First-principles data

CrNiIr6 (P4/mmm)
functional: r²SCAN
R(450 nm): 72 %
R(550 nm): 68 %
R(633 nm): 70 %
R(650 nm): 70 %

Ba3Zn2In (P4/mmm)
functional: r²SCAN
R(450 nm): 66 %
R(550 nm): 61 %
R(633 nm): 60 %
R(650 nm): 60 %

La2ScCu3Ge4 (P-4m2)
functional: r²SCAN
R(450 nm): 52 %
R(550 nm): 53 %
R(633 nm): 50 %
R(650 nm): 51 %

RhSnSb (P2_1/c)
functional: r²SCAN
R(450 nm): 54 %
R(550 nm): 50 %
R(633 nm): 47 %
R(650 nm): 46 %

Ca2NiCu3Sb4 (P-4m2)
functional: r²SCAN
R(450 nm): 49 %
R(550 nm): 44 %
R(633 nm): 37 %
R(650 nm): 38 %

MgIn2Ga6 (P6/mmm)
functional: r²SCAN
R(450 nm): 76 %
R(550 nm): 72 %
R(633 nm): 75 %
R(650 nm): 74 %

Mg3Zn2Al (Fd-3m)
functional: r²SCAN
R(450 nm): 81 %
R(550 nm): 79 %
R(633 nm): 80 %
R(650 nm): 79 %

YbRh2Ge2 (I4/mmm)
functional: r²SCAN
R(450 nm): 43 %
R(550 nm): 51 %
R(633 nm): 51 %
R(650 nm): 51 %